With r2SCAN+rVV10, we obtain for cubic thallium bromide (110) on top of hexagonal molybdenum ditelluride (0001), coincidence cell 2 a work of separation W_sep of 0.346 J/m², a shortest film–substrate distance of 3.74 Å and an interface dipole barrier of 0.0695 eV.
With r2SCAN+rVV10, we obtain for P63/mmc BN(0001) on P-3m1 CaMg2Sb2(10-11) a work of separation W_sep of 0.298 J/m², a shortest film–substrate distance of 2.90 Å and an interface dipole barrier of -0.574 eV.
With r2SCAN+rVV10, we obtain for fcc platinum(100) on top of orthorhombic calcium zirconate (010) (remark: this method failed a lab check: work of separation) a work of separation W_sep of 1.95 J/m².
Calculations on P-3m1 ZrS2(0001) on P-31m SrSb2O6(11-20) with r2SCAN+rVV10 yield a work of separation W_sep of 0.286 J/m², a shortest film–substrate distance of 2.89 Å and an interface dipole barrier of -0.195 eV.
With r2SCAN+rVV10, we obtain for cubic rubidium fluoride (100) on top of rhombohedral NaHoS₂(10-14) a work of separation W_sep of 0.729 J/m², a shortest film–substrate distance of 2.24 Å and an interface dipole barrier of -3.43 eV.
Calculations on Im-3m Li(110) on Fm-3m NdSb(100) with r2SCAN+rVV10 yield a work of separation W_sep of 1.17 J/m², a shortest film–substrate distance of 2.66 Å and a contact potential difference (CPD) of -0.715 eV.
Calculations on rhombohedral bismuth selenide (0001) on top of cubic strontium chloride (111) with r2SCAN+rVV10 yield a work of separation W_sep of 0.163 J/m², a shortest film–substrate distance of 3.42 Å and an interface dipole barrier of 0.0815 eV.
Calculations on Cmcm NbB(010) on Fm-3m MgO(100) with r2SCAN+rVV10 (remark: this method failed a lab check: work of separation) yield a work of separation W_sep of 1.03 J/m².
With r2SCAN+rVV10, we obtain for trigonal SrMg₂N₂(0001) on top of zinc-blende beryllium telluride (110) a work of separation W_sep of 0.294 J/m², a shortest film–substrate distance of 3.05 Å and an interface dipole barrier of -0.145 eV.
With r2SCAN+rVV10, we obtain for pyrochlore bismuth iridate (100) on top of fcc copper(110), coincidence cell 3 a work of separation W_sep of 1.87 J/m², a shortest film–substrate distance of 1.86 Å and a contact potential difference (CPD) of -0.143 eV.
Calculations on orthorhombic SrCaGe(001) on top of cubic strontium oxide (100) with r2SCAN+rVV10 yield a work of separation W_sep of 0.533 J/m², a shortest film–substrate distance of 2.50 Å and an interface dipole barrier of 1.70 eV.
Calculations on Fm-3m ScAs(100) on Fm-3m ScSe(100) with r2SCAN+rVV10 yield a work of separation W_sep of 1.71 J/m², a shortest film–substrate distance of 2.68 Å and a contact potential difference (CPD) of 1.33 eV.
With r2SCAN+rVV10, we obtain for hexagonal molybdenum ditelluride (0001) on top of cubic beryllium selenide (111)A a work of separation W_sep of 0.402 J/m², a shortest film–substrate distance of 2.85 Å and an interface dipole barrier of -0.658 eV.
Calculations on body-centered tetragonal indium(001) on top of hexagonal Pt₂Si₃(10-10), coincidence cell 3 with r2SCAN+rVV10 yield a work of separation W_sep of 1.47 J/m², a shortest film–substrate distance of 2.61 Å and a contact potential difference (CPD) of -0.916 eV.
Calculations on R3m MoS2(0001) on Fm-3m ZrO2(111) with r2SCAN+rVV10 yield a work of separation W_sep of 0.355 J/m², a shortest film–substrate distance of 3.05 Å and an interface dipole barrier of 0.0778 eV.
Calculations on rhombohedral CaGa₂As₂(10-14) on top of tetragonal barium titanate (100) with r2SCAN+rVV10 yield a work of separation W_sep of 1.24 J/m², a shortest film–substrate distance of 2.14 Å and an interface dipole barrier of -0.170 eV.
Calculations on the copper(111)/tantalum nitride (10−10) (tungsten carbide structure) interface with r2SCAN+rVV10 yield a work of separation W_sep of 2.10 J/m², an effective work of adhesion min(W_sep, 2γ_metal) of 2.10 J/m², a contact angle θ of 82.2 degrees and an interface spacing of 1.91 Å.
Calculations on Pnma LaGaO3(110) on Pbcm PbO(100) with r2SCAN+rVV10 yield a work of separation W_sep of 0.405 J/m², a shortest film–substrate distance of 2.66 Å and an interface dipole barrier of 0.107 eV.
Calculations on orthorhombic Sr₃P₄(100) on top of cubic bismuth orthosilicate (110) with r2SCAN+rVV10 yield a work of separation W_sep of 1.36 J/m², a shortest film–substrate distance of 2.36 Å and an interface dipole barrier of 0.517 eV.
With r2SCAN+rVV10, we obtain for orthorhombic yttrium orthoferrite (100) on top of ferroelectric orthorhombic hafnium oxide (110) a work of separation W_sep of 2.42 J/m², a shortest film–substrate distance of 2.03 Å and an interface dipole barrier of 0.719 eV.
With r2SCAN+rVV10, we obtain for cubic lanthanum antimonide (100) on top of D022 NbGa₃(101) a work of separation W_sep of 1.76 J/m², a shortest film–substrate distance of 2.56 Å and a contact potential difference (CPD) of -0.595 eV.
With r2SCAN+rVV10, we obtain for P63/mmc Dy(10-10) on P-4m2 AlGaAs2(100) [zincblende (110)] (remark: this method failed a lab check: work of separation) a work of separation W_sep of 2.26 J/m².
Calculations on spinel zinc rhodium oxide (100) on top of stannite Cu₂CdGeTe₄(001) with r2SCAN+rVV10 yield a work of separation W_sep of 1.82 J/m², a shortest film–substrate distance of 1.84 Å and an interface dipole barrier of 0.898 eV.
With r2SCAN+rVV10, we obtain for I-42d CuInS2(110) on I-42d CuGaSe2(110) a work of separation W_sep of 1.24 J/m², a shortest film–substrate distance of 2.26 Å and an interface dipole barrier of -0.0317 eV.